First-principles data

gaseous YH, name: yttrium monohydride; binary-encounter-Bethe (BEB) theory on Hartree-Fock orbitals with an ωB97M-V threshold (remark: not checked against measurements; Hartree-Fock's electronic state may differ from DFT's); σ_max (total electron-impact ionization) 7.47 Å²; electron ionization (EI) cross-section peak energy 34 eV
H/Si(110), reaction Si2H6(g) + H* → Si2H5* + H2(g) (exchange with a surface group; the molecule's Si atom gives one of its own H atoms to the leaving group, and takes the surface's) at a surface Si atom, A = 1.25 nm² per surface cell; ωB97M-V//r²SCAN+rVV10 (remark: not checked against measurements); adsorption energy before reaction (negative if bound) -0.29 eV; reaction energy from separated reactants to separated products -0.20 eV; E(adsorbed products) − E(separated reactants), before desorption -0.26 eV; energy cost of desorbing the gaseous product from the surface 0.06 eV
clean Rh(111) surface, C atom (bonded to H, 2 C and Mg, and to Rh of the surface) of intact adsorbed MgCp2, adsorption density 1.01 nm⁻²; RPBE ΔSCF on r²SCAN+rVV10 geometries (remark: its lab check passed, but had no case like this; partly dissociated, with a bond stretched by over 18%; at best metastable, as a reacted form is lower); C 1s binding energy (referenced to the Fermi level, calibrated to one measured line) 284.05 eV
single N-for-O substitution in amorphous-phase InGaZnO4, O site with bonds of 1.97 Å to Zn, 2.01 Å to Ga, and 2.11 and 2.54 Å to In before substitution; r²SCAN (remark: a learned potential made the glass; not checked against measurements, and a related check on crystals missed; a single hole may be bound too weakly; one site in one model); effective correlation energy U_eff 0.44 eV
CuAu-ordered GaAlAs2, Mg_Ga center, atomically ordered alloy, each species in equilibrium with its pure elemental phase; HSE06 (remark: not checked against measurements); defect formation energy E^f for a mid-gap Fermi level 0.04 eV; energetically most favorable charge state, Fermi level halfway between VBM and CBM -1 e; E_form at the VBM (q = -1) 0.96 eV
amorphous oxide with a metal composition of In:Ga:Zn = 1:2:1, Ga atom (bonded to 5 O; 2.92 Å from the defect) at interstitial H (charge -1; as H on metal; nearest metals Zn at 1.7 Å, Ga at 1.9 Å, Zn at 2.6 Å, Ga at 2.9 Å and In at 3.0 Å); r²SCAN (remark: not checked against measurements; a learned potential made the glass; usually not the lowest form at this charge; includes a lasting rearrangement of the glass; without the cell's charged background, about 0.2 eV higher per unit of positive charge; with the core hole its sign may differ); initial-state Ga 1s core-level binding energy shift relative to the Ga average in the defect-free film -0.26 eV; change in the atom's initial-state Ga 1s binding energy on introducing the defect -0.22 eV
4H-SiC, Ir_C center, 4H, C(k) site, q = +1, defect concentration 1×10²⁰ cm⁻³, T = 300 K, RTA, free-carrier scattering neglected; PBEsol (partly with r²SCAN force constants) + T-matrix and Boltzmann transport (remark: the same calculation in r2SCAN missed its lab check on dopants that give free carriers; the defect's scattering is probably a little low; from a small supercell, whose images affect the defect strongly); 50% accumulation frequency of the lattice thermal conductivity 5.6 THz; mean free path below which phonons carry 50% of the heat 140 nm
gaseous SiMe(vinyl), name: methyl(vinyl)silicon; binary-encounter-Bethe (BEB) theory on Hartree-Fock orbitals with an ωB97M-V threshold (remark: not checked against measurements); electron-impact ionisation rate coefficient for Maxwellian electrons at kT = 2 eV 7.1e-16 m³/s; electron-impact ionisation rate coefficient for Maxwellian electrons at kT = 3 eV 4.2e-15 m³/s; electron-impact ionisation rate coefficient for Maxwellian electrons at kT = 5 eV 2.2e-14 m³/s; electron-impact ionisation rate coefficient for Maxwellian electrons at kT = 10 eV 9.5e-14 m³/s
Pca2_1 ZrO2 (010) slab in vacuum (6 cation layers), polar axis ∥ c, 2 O_ads (peroxide)/27 Å² on each face; r²SCAN+rVV10 (remark: not checked against measurements); projection of the mid-slab polar displacement onto its bulk direction, normalized by the bulk magnitude 100 %; magnitude of the in-plane cation off-centering relative to the anions at the slab center 0.290 Å; magnitude of the out-of-plane cation off-centering relative to the anions at the slab center 0.000 Å
amorphous HfO2 film surface with an areal OH density of 6.7/nm², methoxo(methyl)bis(methylcyclopentadienyl)hafnium adsorbed on a full inhibitor layer of butylphosphonic acid (bound by BuPO3H2 + OH* → PC4H10O3* + H2O; 3.3 per nm²), A = 1.19 nm² per cell; r²SCAN+rVV10 (remark: not checked against measurements; one patch of a glass that a learned potential made); adsorption energy of the intact molecule, negative when bound -0.91 eV
bond-breaking step that turns adsorbed AlH3Cl into adsorbed AlH3 plus chlorine adatom on Al/Rh-terminated RhAl(110); RPBE//rev-vdW-DF2 (remark: this method puts whole depositions too far uphill); ΔE_rxn (species adsorbed separately) 0.34 eV
4H phase of SrSnO3, cell relaxed at zero pressure; r²SCAN+rVV10 (remark: not checked against measurements; the 4H hexagonal cell's phonons weren't tested); total energy referenced to the perovskite polymorph 567.8 meV per formula unit
Si–H bond-breaking reaction between the F⁻ anion and SiHF2-H with water as solvent, 3 extra explicit H2O, [etchant] = 1 M, associative pathway; LC-ωPBE-D3(BJ)/SMD//B3LYP-D4 (remark: this method missed its lab check); ΔG_RC relative to isolated reactants (T = 25 °C) 28.8 kJ mol⁻¹; G(adduct intermediate) − G(separated reactants) at 25 °C -13.3 kJ mol⁻¹; Gibbs energy of the second transition state relative to the separated reactants (Si-O forms, Si-H breaks and 3 H transfers, 25 °C) 77.2 kJ/mol; relative Gibbs energy of the post-reaction complex (25 °C, separated reactants as zero) -102.4 kJ mol⁻¹
CoSi2 (Fm-3m), Co vacancy; RPBE (remark: the same calculation in r2SCAN missed its lab check on diffusion in compounds); migration barrier 2.31 eV; diffusion activation energy Q, E_f + E_m, stoichiometric composition at 300 °C 3.06 eV
amorphous Si3N4 with 4.3 NH2 and 4.3 NH per nm², reaction N-H* + Zr(NMe2)4 → N-Zr(NMe2)3* + HNMe2 (Zr(NMe2)4 = tetrakis(dimethylamido)zirconium), 1.16 nm² cell; optB88-vdW//r²SCAN+rVV10 (remark: not checked against measurements; includes a surface proton's move; its edge-sharing tetrahedra may be unusually reactive; one patch of a glass that a learned potential made; the slab has a lower form); reaction energy from the separated reactants to the adsorbed products -1.11 eV; reaction energy from the separated reactants to the separated products -0.45 eV; reaction energy including product desorption, relative to the separated reactants, with the surface annealed -1.12 eV; reaction energy for desorption of the gaseous product 0.66 eV
regular Si-O bond near the interface of SiO2 on the polar faces of GaN, 1.3 Å into the amorphous SiO2 from interface 1, the Ga face, (0001), of GaN against SiO2, total charge 0, reaction: Si-O + HF → Si-F + H-O; HSE06 + transition-state theory with a kT/h prefactor (remark: one path at one site in one model; not checked against measurements); log10 of the forward rate constant (s⁻¹) from the ZPE-corrected barrier at 125 °C -10.9; log10 of the forward rate constant (s⁻¹) from the ZPE-corrected barrier at 400 °C -1.0; log10(k_reverse [s⁻¹]) at 125 °C, incl. ZPE -14.2; log10(k_reverse [s⁻¹]) at 400 °C, incl. ZPE -2.9